compound  symmetry  system  method  remark  result
near-interfacial O vacancy in the am-Al$_2$O$_3$/ZnO(11$\bar{2}$0) heterostructure  -  2.4 Å inside the ZnO layer from interface no. 2, 4-fold Zn coordination  TASK  one site in one model; a metastable level in HSE06; not converged with the cell's size; the same calculation in HSE06 missed its lab check  transition level above valence band of ZnO (+2/+1) 1.14 eV; transition level above valence band of ZnO (+1/0) 0.65 eV
polar orthorhombic (Pca21) ZrO$_2$ with Ba on 3.12% of the cation sites and Ta on 6.25% of the cation sites  -  zero external stress, single Zr$_{29}$Ta$_2$BaO$_{64}$ SQS cell, lowest-lying free (unconstrained) switching path found, 32-f.u. cell  DFT (LDA)  not checked against measurements  switching barrier 29.9 meV per formula unit
F-43m phase of GaAs with Y-for-Ga substitution at 6.25% of the Ga positions (doping level 1.4×10²¹ cm⁻³)  -  periodically repeated neutral dopants, lattice constants fixed at the undoped r2SCAN values, no SOC  TASK on r²SCAN geometries  not checked against measurements  mean energy of the second-lowest Y d level in the conduction band (above the valence band edge) 4.99 eV; bottom of the second-lowest Y d level in the conduction band (above the valence band edge) 4.53 eV; top of the second-lowest Y d level in the conduction band (above the valence band edge) 5.42 eV; filling of the second-lowest Y d level in the conduction band 0.0 %; share on Y of the second-lowest Y d level in the conduction band 32 %
interstitial H near the interface of SiO$_2$ on the polar faces of GaN  -  a-SiO$_2$ on Ga-face GaN(0001), interface 1, 1.8 Å into the a-SiO$_2$, 1 O neighbours for q = +1, 1 Si for q = -1  DFT-HSE06  one site in one model; includes a wider rearrangement of the stack; its depth differs with its charge; this method missed its lab check  transition level above valence band of GaN (+1/-1) 2.53 eV; transition level below conduction band of GaN (+1/-1) 0.69 eV; transition level above valence band of amorphous SiO2 (+1/-1) 3.57 eV; transition level below conduction band of amorphous SiO2 (+1/-1) 3.90 eV
gaseous InH2(NHMe)  -  name: dihydrido(methylamido)indium  binary-encounter-Bethe (BEB) theory on G0W0 levels//ωB97X-D3(BJ)  not checked against measurements  total electron-impact ionization cross section at 70 eV 11.2 Å²; total electron-impact ionization cross section at 100 eV 10.9 Å²; total electron-impact ionization cross section at 200 eV 8.81 Å²; total electron-impact ionization cross section at 500 eV 5.32 Å²; total electron-impact ionization cross section at 1000 eV 3.28 Å²
the reaction Rh(MeCp)(chd)* → Rh(chd)* + (MeCp)* on Rh(111) precovered with 1.3 (MeCp) per nm²  -  1.57 nm² cell, chd: 1,3-cyclohexadiene  harmonic transition-state theory on rev-vdW-DF2  this method missed its lab check on clean surfaces' barriers; the saddle is mainly another motion than the bond's breaking; may be too fast, as any rise to the separated fragments isn't counted  log10 of the forward rate constant in s⁻¹ (200 °C) 6.1; log10 of the forward rate constant in s⁻¹ (300 °C) 7.0; log10 of the forward rate constant in s⁻¹ (400 °C) 7.7
InGaZnO4  -  recoiling O atom, layered, Ga/Zn-ordered structure, axes b < a < c, bonded to 1 Ga and 3 In, 182-atom cell at 0 K, kicked along [1 -0.25 -0.31], 65° from pointing at a bonded neighbour, on a line that passes 0.7 Å from the O atom 4.5 Å ahead  r²SCAN molecular dynamics  not checked against measurements; may depend on the k-points and the cell's size  energy stored in the relaxed damage (after a recoil of 13.1 eV) 6.21 eV; energy stored in the relaxed damage (after a recoil of 14.3 eV) 6.21 eV
clean W(110)  -  surface W atom (bonded to 10 W, and to C of the adsorbate; level with the adsorbate-free surface's top heavy atom) beside the adsorbed product of the step AlMe2(OiPr) → AlMe(OiPr)* + Me*, surface coverage 0.88 nm⁻²  r²SCAN on r²SCAN+rVV10 geometries  the product may have lower forms  Bader charge of W (ground state) 0.21 e; Bader charge of W (with the core hole, counting its charge) -0.37 e
alpha-Al$_2$O$_3$  -  pair made of aluminum-site zirconium and aluminum-site zirconium ($\mathrm{Zr_{Al}}$–$\mathrm{Zr_{Al}}$), charge +1, spin 1/2, about D3 symmetry, nucleus: Al with 6 O at 1.81 to 2.00 Å, 2.93 Å from the atom with the most spin, mean of 6 alike  r²SCAN on HSE06 geometries  -  quadrupole coupling eQVzz/h of ²⁷Al 2.44 MHz; net spin on the atom (in its Voronoi cell) 0.001 electrons
amorphous SiO2 with 4.1 OH per nm²  -  band of the O-H stretch of hydrogen-bonded OH bonded to Si (the highest in wavenumber of 3 such; one mode per cell) at the reacting site after the step O-H* + SiMe3(OEt) → O-SiMe2(OEt)* + CH4, 1.5 nm² cell  r²SCAN+rVV10  such values missed their lab check in r2SCAN+rVV10; one small patch, and a learned potential made the glass; the product may have lower forms; rough for a hydrogen-bonded group  anharmonic wavenumber (Morse estimate) 3246 cm-1
perovskite-structured PbTiO$_3$  -  biaxially strained (110) film, ε = +2%, space group P1  r²SCAN+rVV10  not checked against measurements  strain energy relative to the stress-free cell 87.7 meV per formula unit; mean in-plane stress (positive if tensile) 5.6 GPa
Sb-site-doped GaSb (F-43m) with 2.7×10²⁰ S atoms per cm³ (1.56% of that sublattice)  -  ordered neutral dopants, r2SCAN+rVV10 lattice parameters of the pristine host, spin-orbit coupling neglected  LAK on r²SCAN geometries  the same calculation in HSE06 missed its lab check  calculated change in the band gap (undoped host with as many electrons in jellium) -0.003 eV
breaking of the Si-N bond by HF$_2$⁻(aq) in SiN_x modeled as the cluster Si(NH$_2$)$_2$(OH)-NHSiH$_3$  -  2 additional explicit water molecules, 1 M etchant, associative mechanism  ωB97M-V/C-PCM//B3LYP-D4  this method missed its lab check  Gibbs energy of the reactant complex relative to the separated reactants (25 °C) 26.0 kJ/mol; Gibbs energy of the first transition state relative to the separated reactants (Si-F forms, 25 °C) 50.8 kJ/mol; Gibbs energy of the first intermediate relative to the separated reactants (adduct, 25 °C) -18.0 kJ/mol; Gibbs energy of the second transition state relative to the separated reactants (Si-F forms, 25 °C) 46.4 kJ/mol; Gibbs energy of the second intermediate relative to the separated reactants (adduct, 25 °C) 21.2 kJ/mol; Gibbs energy of the third transition state relative to the separated reactants (H transfer, 25 °C) 44.2 kJ/mol
the second transition state in the aqueous cleavage of the Si-Sb bond of SiF3-SbH2 (a cluster model of antimony-doped silicon) by water  -  3 further explicit waters, in pure water, associative path; at this point: Si-Sb breaks  B3LYP-D4/C-PCM  -  Si-Sb distance (bond to the leaving group) 3.416 Å; magnitude of the imaginary frequency 95 cm-1
amorphous In-Zn oxide (In:Zn = 1:3)  -  In atom (neighbours O at 2.05, 2.17, 2.19, 2.27 and 2.29 Å; nearest metal Zn at 2.96 Å; 3.04 Å from the defect) at interstitial H (charge +1; as a hydroxyl; nearest metals Zn at 2.3 Å, Zn at 2.5 Å, In at 2.8 Å, In at 2.8 Å and In at 3.0 Å)  DFT-r2SCAN  such values missed their lab check, which had only other elements; a learned potential made the glass; includes a lasting rearrangement of the glass; the sign means little, as η is near 1  quadrupole coupling C_Q of ¹¹⁵In 191 MHz; field-gradient asymmetry η 1
amorphous In-Ga oxide (In:Ga = 1:2)  -  O atom (bonded to 1 In and 2 Ga; 3.83 Å from the defect) at an O vacancy (charge +2; the missing O was bonded to 1 In and 2 Ga; nearest metals Ga at 1.7 Å, Ga at 2.0 Å, In at 2.5 Å, Ga at 3.0 Å and Ga at 3.0 Å)  LAK on r²SCAN geometries  such values missed their lab check; a learned potential made the glass  quadrupole coupling C_Q of ¹⁷O 4.61 MHz
ordered Hf$_{0.5}$Zr$_{0.5}$O$_2$  No. 65  tantalum interstitial defect ($\mathrm{Ta_{i}}$), each chemical potential set to the energy per atom of the pure element  DFT-HSE06  a lower state may be missing; an unsure finite-size correction; a hybrid suits this metal reservoir poorly; not checked against measurements  formation energy with Fermi level in mid gap -0.71 eV
Cu  No. 225  gallium impurity atom on the (111) facet, (557) vicinal, no reconstruction, ⟨110⟩/{100} steps, terrace width 12.4 Å, Ga–Ga separation 7.6 Å parallel to the step, energy zero: Ga_Cu in the surface layer at mid-terrace  RPBE on rescaled PBEsol geometries  not checked against measurements; sensitive to the k-mesh  site energy (in place of a step-edge Cu atom) -0.02 eV; site energy (in place of a top-layer Cu atom at the step's foot) 0.14 eV; site energy (attached to the step as an adatom, with the extra Cu atom at the bulk's energy) 0.16 eV; site energy (as an adatom on the terrace, with the extra Cu atom at the bulk's energy) 0.68 eV
Ge dangling bond (backed by three O) with added O near the interface of GeO2 on Ge(001)  -  3.6 Å from interface 2 on the amorphous GeO$_2$ side  DFT-HSE06  one site in one model; a lower structure may be missing; the passivant also bonds to other atoms; its rebonding leaves an atom further out short of a bond; this method missed its lab check  transition level above valence band of Ge (+1/0) 0.28 eV; transition level above valence band of Ge (0/-1) 0.44 eV
(110) surface of molybdenum with a 2×1 superstructure of oxygen in threefold hollows at half-monolayer coverage  -  Cl atom (bonded to Ta; Cl-Ta 2.26 Å; one of 2 alike) of intact adsorbed TaCl5, surface coverage 0.89 nm⁻²  PBEsol ΔSCF on r²SCAN+rVV10 geometries  not checked against measurements; at best metastable, as a reacted form is lower  core-level Cl 2p3/2 binding-energy shift (relative to Cl bonded to Ta in gaseous TaCl5, a mean over 5 such atoms, after adding the adsorbate-free surface's work function) -1.89 eV
4H-SiC  -  silicon-site rhodium ($\mathrm{Rh_{Si}}$), 4H polytype, charge state -1, S = 1, hexagonal Si site, approximately Cs symmetry  PBEsol on HSE06 geometries  the ground state is unsure  net spin on all the C atoms 0.86 electrons; net spin on all the Rh atoms 0.73 electrons; net spin on all the Si atoms 0.41 electrons
CoH(PF$_3$)$_4$* → CoH(PF$_3$)$_3$* + PF$_3$* on H-precovered, Si-terminated CoSi$_2$(111) (8.1 H/nm²)  -  surface cell area 1.49 nm²  harmonic transition-state theory on RPBE//rev-vdW-DF2  the layer has a lower arrangement that the search missed; only an estimate, as no saddle converged; may be too fast, as any rise to the separated fragments isn't counted  log10 of the reaction probability per collision from the gas (300 °C, if the layer doesn't block it) -27.1
the aqueous cleavage of the Si-C bond of SiF3-C(SiH3)3 (a cluster model of SiC or SiCO) by HF2⁻  -  3 further explicit waters, etchant at 1 mol/L, associative path  PBE0-D3(BJ)/SMD//B3LYP-D4  this method missed its lab check; rough, as its top isn't a saddle  Gibbs energy barrier at 25 °C (largest rise from the reactants or any minimum reached first) 85.3 kJ/mol; log10 of the Eyring rate per bond in s⁻¹ (25 °C, 1 mol/L of etchant) -2.1
hydroxylated m-HfO$_2$(001) with 7.6 bridging OH per nm²  -  reaction O-H* + O-Ti(OiPr)3* → (O)2Ti(OiPr)2* + iPrOH (later ligand exchange; following O-H* + Ti(OiPr)4 → O-Ti(OiPr)3* + iPrOH; the grafted Ti is bonded to two O and one OH of the surface), 1.06 nm² supercell  r²SCAN+rVV10  -  highest occupied level of the slab (before the step, relative to vacuum) -6.17 eV; lowest unoccupied level of the slab (before the step, relative to vacuum) -2.14 eV; highest occupied level of the slab (after the step, with any gaseous product gone, relative to vacuum) -6.15 eV; lowest unoccupied level of the slab (after the step, with any gaseous product gone, relative to vacuum) -2.48 eV
In$_2$O$_3$ with an amorphous structure  -  O atom (bonded to 4 In; 2.43 Å from the defect) at an O vacancy (charge +2; the missing O was bonded to 3 In; nearest metals In at 2.3 Å, In at 2.3 Å, In at 2.6 Å, In at 3.0 Å and In at 3.5 Å)  HSE06 on r²SCAN geometries  such values missed their lab check; a learned potential made the glass; includes a lasting rearrangement of the glass  quadrupole coupling C_Q of ¹⁷O -3.39 MHz
a-GaZnO (Ga:Zn = 1:2)  -  Ga atom (bonded to 4 O at 1.80 to 1.91 Å), quenched structure 7, no defects  r²SCAN with semicore states  such values missed their lab check; a learned potential made the glass  quadrupole coupling C_Q of ⁷¹Ga 19.5 MHz
reconstructed clean β-Si$_3$N$_4$(0001)  -  one impact of a neutral 25 eV Br atom, perpendicular impact, aimed 1.78 Å laterally from a N atom 0.8 Å beneath the top and 0.46 Å from a Si atom 1.9 Å beneath the top, 0 K slab, at the instant of greatest force on the projectile  RPBE on r²SCAN geometries  not checked against measurements; one trajectory, not a mean  potential energy (relative to the slab at rest and the projectile far away) 11.02 eV
polar o-Hf$_{0.5}$Zr$_{0.5}$O$_2$(001) (space group Pca2_1) between ZrN(001) electrodes in short circuit  -  film thickness 8 cation planes, ordered cation arrangement, misfit strain taken up by rock-salt ZrN, sharp interfaces, no domain walls, P measured from cubic fluorite  r²SCAN+rVV10  not checked against measurements  out-of-plane electric field in the film (negative if it opposes the polarization) 0.0 MV/cm
free-standing HfO$_2$ slab (parent phase: polar orthorhombic Pca21, orientation: (111), cation layers: 6)  -  P ∥ c, 1 OH⁻ (positive face) and 1 H⁺ (negative face) per 45 Å² cell, with 2 Al in place of Hf and 1 missing O, dopants in the midplane layers  r²SCAN+rVV10  not checked against measurements; the doped film is only metastable  solution energy (taking up corundum and giving off monoclinic HfO2) 1.473 eV per Al
the reaction Al(MeCp)I2* → Al(MeCp)I* + I* on Al-terminated D023-ZrAl3(110)  -  -  rev-vdW-DF2  this method puts whole depositions too far uphill  reaction energy (each species adsorbed separately) -0.31 eV
3-atom Sn cluster on bare C54-TiSi$_2$(001)  -  lowest total energy among the structures sampled, no cluster-surface reaction  RPBE  the same calculation in r2SCAN+rVV10 missed its lab check; rests on an intact structure that is metastable against reacting with the surface; the thin slab distorts; the surface is metastable, as it has a lower form  binding energy per atom against isolated adatoms (positive if bound) -0.11 eV; energy to detach one atom as an isolated adatom -0.26 eV; binding energy per atom against free atoms (positive if bound) 3.21 eV
short-circuited Mo(110)/wurtzite Al$_{0.67}$Sc$_{0.33}$N(0001)/Mo(110) capacitor  -  8 cation planes thick, ordered alloy with zigzag chains of the rarer cation, bcc Mo strained to fit the film, single domain, with Ga in place of all the outermost cations at its top interface, polarized toward the top interface  LDA on r²SCAN+rVV10 geometries  not checked against measurements  out-of-plane electric field in the film (negative if it opposes the polarization) 5.6 MV/cm